Calculated properties

Task: estimate the LC-ωPBE-D3(BJ)/SMD//B3LYP-D4 result for the cleavage of the Ge–H bond in the germanium cluster model GeH(GeH$_{3}$)$_{2}$–H by HF in aqueous solution (direct mechanism with no adduct intermediate, 2 additional explicit waters, etchant concentration 1 mol/L) (remark: this method missed its lab check; ωB97M-V's barriers for Ge and SiGe are far above those from measured etch rates).
Answer: Gibbs free energy barrier at 25 °C (largest rise from the reactants or any preceding minimum) 156.5 kJ mol⁻¹ and per-bond log10 TST rate (rate in s⁻¹) for 1 M etchant at T = 25 °C -14.6

Task: estimate the LC-ωPBE-D3(BJ)/SMD//B3LYP-D4 result for the aqueous cleavage of the Ga-O bond of Ga(OH)2(H2O)-OIn(OH)2(H2O) (a cluster model of an oxide of In, Ga, Zn or Sn, such as IGZO or ITO) by H2O2 (keeping its O-O bond) (3 further explicit waters, etchant at 1 mol/L, a path on which the metal first binds the new group) (remark: this method missed its lab check; the metal has fewer neighbors than in many solids, so may react far more easily than its film; the metal may hold too few waters; ωB97M-V's barriers on metals are below measured ones; forms with a further bridge, which can be much lower, were left out).
Answer: Gibbs free energy barrier at 25 °C (largest rise from the reactants or any preceding minimum) 43.9 kJ mol⁻¹ and per-bond log10 TST rate (rate in s⁻¹) for 1 M etchant at T = 25 °C 5.1

Q: What does PBE0-D3(BJ)/SMD//B3LYP-D4 give for the Si-N hydrolysis reaction, assisted by H$_{2}$PO$_{4}$⁻, in aqueous etching of silicon nitride (modeled as a SiF$_{3}$-N(SiH$_{3}$)$_{2}$ cluster) (explicit solvation by 3 further H2O, 1 mol dm⁻³ etchant, by an associative mechanism) (remark: this method missed its lab check; another path, with a much lower barrier, may be taken instead; ωB97M-V's Si-N barriers are far below those from measured etch rates)?
A: The maximum Gibbs energy rise from the reactants or any on- or off-path minimum to a later transition state at 25 °C is 46.5 kJ mol⁻¹ and the per-bond log10 TST rate (rate in s⁻¹) for 1 M etchant at T = 25 °C is 4.7.

Q: What does PBE0-D3(BJ)/SMD//B3LYP-D4 give for the aqueous oxidation of the Si-H bond of SiH-H on an edge of a ten-atom cage cut from silicon and capped with H, as on a (100) face (a cluster model of silicon) by peracetic acid (3 further explicit waters, etchant at 1 mol/L, multistep oxidation) (remark: this method missed its lab check)?
A: The Gibbs free energy barrier at 25 °C (largest rise from the reactants or any preceding minimum) is 114.7 kJ mol⁻¹ and the per-bond log10 TST rate (rate in s⁻¹) for 1 M etchant at T = 25 °C is -7.3.

Task: estimate the ωB97M-V/SMD//B3LYP-D4 result for the aqueous oxidation of the Si-Si bond of Si(SiH3)(PH2)(OH)-SiH3 (a cluster model of silicon with phosphorus) by peracetic acid (3 additional explicit water molecules, 1 M etchant, stepwise oxidation) (remark: this method missed its lab check).
Answer: Gibbs free energy barrier at 25 °C (largest rise from the reactants or any preceding minimum) 88.5 kJ mol⁻¹, per-bond log10 TST rate (rate in s⁻¹) for 1 M etchant at T = 25 °C -2.7 and log10 k$_{Eyring}$ (second order, per bond, k in L mol⁻¹ s⁻¹, dilute limit, 25 °C) -2.7

Task: estimate the r²SCAN-D4/SMD//B3LYP-D4 result for the aqueous cleavage of the Si-N bond of SiH-NH at a corner of the cage Si4(NH)6, whose other corners bear H (a cluster model of silicon nitride) by water (helped by H3PO4) (3 further explicit waters, etchant at 1 mol/L, associative path) (remark: this method missed its lab check; rough, as its top isn't a saddle; ωB97M-V's Si-N barriers are far below those from measured etch rates).
Answer: Gibbs free energy barrier at 25 °C (largest rise from the reactants or any preceding minimum) 17.7 kJ mol⁻¹ and per-bond log10 TST rate (rate in s⁻¹) for 1 M etchant at T = 25 °C 9.7

Q: What does r²SCAN-D4/SMD//B3LYP-D4 give for the NbO(OH)2-NHNbO(OH)2 + HF/H3O⁺ reaction (aq, Nb–N cleavage, cluster model of oxidized Nb nitride surface) (3 further explicit waters, etchant at 1 mol/L, its parts already together, a path on which the metal first binds the new group) (remark: this method missed its lab check; the metal has fewer neighbors than in many solids, so may react far more easily than its film; the metal may hold too few waters; ωB97M-V's barriers on metals are below measured ones; forms with a further bridge, which can be much lower, were left out)?
A: The Gibbs free energy barrier at 25 °C (largest rise from the reactants or any preceding minimum) is 40.2 kJ mol⁻¹ and the log10 of the pseudo-first-order Eyring rate constant per bond in s⁻¹ at 25 °C and 1 mol/L preassociated etchant is 5.7.

Task: estimate the LC-ωPBE-D3(BJ)/SMD//B3LYP-D4 result for the aqueous cleavage of the Ge-Si bond of Ge(SiH3)(OH)2-SiH3 (a cluster model of SiGe) by H2F3⁻ (3 further explicit waters, etchant at 1 mol/L, direct path with no adduct) (remark: this method missed its lab check; ωB97M-V's barriers for Ge and SiGe are far above those from measured etch rates).
Answer: Gibbs free energy barrier at 25 °C (largest rise from the reactants or any preceding minimum) 155.4 kJ mol⁻¹ and per-bond log10 TST rate (rate in s⁻¹) for 1 M etchant at T = 25 °C -14.4

Q: What does LC-ωPBE-D3(BJ)/SMD//B3LYP-D4 give for the aqueous cleavage of the Ge-Si bond of Ge(OSiH3)(SiH3)2-SiH3 (a cluster model of SiGe under its native oxide) by HF (direct mechanism with no adduct intermediate, 3 additional explicit waters, etchant concentration 1 mol/L) (remark: this method missed its lab check; ωB97M-V's barriers for Ge and SiGe are far above those from measured etch rates)?
A: The Gibbs free energy barrier at 25 °C (largest rise from the reactants or any preceding minimum) is 162.8 kJ mol⁻¹ and the per-bond log10 TST rate (rate in s⁻¹) for 1 M etchant at T = 25 °C is -15.7.

Q: What does r²SCAN-D4/SMD//B3LYP-D4 give for the aqueous cleavage of the Si-O bond of Si(OH)3-OSiH3 (a cluster model of SiO2) by water (helped by acetic acid) (explicit solvation by 3 further H2O, 1 mol dm⁻³ etchant, by an associative mechanism) (remark: this method missed its lab check)?
A: The Gibbs free energy barrier at 25 °C (largest rise from the reactants or any preceding minimum) is 71.4 kJ mol⁻¹ and the per-bond log10 TST rate (rate in s⁻¹) for 1 M etchant at T = 25 °C is 0.3.

Task: estimate the r²SCAN-D4/SMD//B3LYP-D4 result for the aqueous cleavage of the Si-O bond of Si(OH)-O at a corner of the cube Si8O12, whose other corners bear H (a cluster model of SiO2) by HF2⁻ (explicit solvation by 3 further H2O, 1 mol dm⁻³ etchant, by an associative mechanism) (remark: this method missed its lab check).
Answer: Gibbs free energy barrier at 25 °C (largest rise from the reactants or any preceding minimum) 45.8 kJ mol⁻¹ and per-bond log10 TST rate (rate in s⁻¹) for 1 M etchant at T = 25 °C 4.8

Task: estimate the PBE0-D3(BJ)/SMD//B3LYP-D4 result for the Si–H oxidation reaction between SiH$_{2}$F-H and H$_{2}$O$_{2}$ in water (3 additional explicit water molecules, 1 M etchant, stepwise oxidation) (remark: this method missed its lab check).
Answer: Gibbs free energy barrier at 25 °C (largest rise from the reactants or any preceding minimum) 86.4 kJ mol⁻¹ and per-bond log10 TST rate (rate in s⁻¹) for 1 M etchant at T = 25 °C -2.3